DFT results

- KAuI$_{3}$ (C2/m): r2SCAN+rVV10 energy of formation -0.7 eV/atom
- ScCuCd (P$\bar{6}$2m): DFT (PBEsol) energy of formation -0.3 eV/atom